Simulation summary

* interstitial In near the interface of amorphous Al2O3 on amorphous InGa3Zn2O8, 5.7 Å into the amorphous InGa3Zn2O8 from interface 2, bonded to 6 O at charge +3, bonded to 1 In + 3 O at charge +1: DFT-HSE06 (remark: one site in one model) integrated spin density in charge state +2 1 Bohr magnetons, d(In–O), shortest bond of the In atom, q = +2 2.143 Å, intrinsic atomic orbital charge, In atom, q = +2 0.98 e, maximum Hirshfeld spin moment on a single atom (In), charge state +2 0.27 Bohr magnetons
* the reactant complex of the gas-phase protolysis Ru(Me-amd)2(CO)2 + N2H4 → Ru(Me-amd)(NH2NH)(CO)2 + HMe-amd, singlet; HMe-amd: N,N'-dimethylacetamidine, Me-amd: N,N'-dimethylacetamidinate: ωB97X-D3(BJ) d(Ru–N) for the bond broken by the reaction 2.11 Å, Mayer bond order of the Ru–N bond broken in the reaction 0.56, d(H–N) for the bond broken by the reaction 1.04 Å, Mayer bond order of the H–N bond broken in the reaction 0.88, r(Ru–N) for the bond made in the reaction 2.13 Å, Mayer bond order of the Ru–N bond formed in the reaction 0.53
* SiO2 on 4H-SiC(11-20), Si atom (bonded to 3 C at 1.89 to 1.95 Å and 1 Si at 2.46 Å; 1.8 Å from the defect's centre; 6.7 Å into the 4H-SiC from the interface) at a C vacancy (charge -2; 6.9 Å into the 4H-SiC from the interface) in a stack: r2SCAN ΔSCF on HSE06 geometries (remark: atoms' shifts narrowly missed their lab check; one small model of the interface; the frozen core made Si's shifts 12% too large in test molecules) defect-induced shift in the Si 2p binding energy of the same atom -1.74 eV
* TS1 structure for attack of HF on SiF₃-OSi(OH)₃ (a molecular model of SiO₂) leading to Si–O cleavage in water, no further explicit waters, etchant at 1 mol/L, associative path; at this point: Si-F forms and H transfer: B3LYP-D4/C-PCM r(Si–O_leaving) 1.693 Å, imaginary frequency magnitude 1092 cm-1, silicon–fluorine separation along the forming bond 1.961 Å, angle between the forming bond and the leaving-group bond 72 deg
* O vacancy plus added NH near the interface between amorphous La₂O₃ and the amorphous SiO₂ beneath it, z = 0.5 Å into amorphous La₂O₃, with z = 0 at interface 1: DFT-HSE06 (remark: one site in one model; the passivant doesn't stay bonded at the defect; its depth differs with its charge; this method missed its lab check) Fermi-contact term A_iso for N-14, atom of highest spin density, q = +5 24.8 MHz
* α-quartz silica, C incorporated on the O sublattice adjacent to Mg incorporated on the Si sublattice, charge-state-specific ground-state geometry: DD-r2SCAN (remark: the spin is unsure; the supercell may bias an open shell's anisotropy; not checked against measurements) lowest eigenvalue of the elastic dipole tensor in charge state 0 (positive for lattice expansion) -15.7 eV, intermediate principal elastic dipole component, charge 0 (sign convention: positive = expansive) 0.4 eV, largest principal value of the elastic dipole tensor in charge state 0 (positive for lattice expansion) 13.0 eV
* amorphous HfO2 with 6.7 OH per nm², C atom (bonded to 3 H and N; one of 2 alike) of intact adsorbed SiH3(NMe2), coverage 0.84 per nm²: HSE06 ΔSCF on r2SCAN+rVV10 geometries (remark: its lab check passed, but had no case like this; one small patch, and a learned potential made the glass) C 1s core ionization energy (relative to the vacuum level of the surface with no adsorbate, calibrated using one experimental peak) 290.53 eV
* the reaction Cu(hfac)(vtms)* + H* → Cu(vtms)* + Hhfac* on Al/Cu-terminated η2-CuAl(001) (axes b < c < a), Hhfac: hexafluoroacetylacetone (enol), hfac: hexafluoroacetylacetonate, vtms: vinyltrimethylsilane, SiC5H12: rev-vdW-DF2 (remark: this method missed its lab check; the saddle is only one stage's, and another may be higher; DFT didn't follow the whole path) reaction barrier referenced to the separately adsorbed reactants 1.43 eV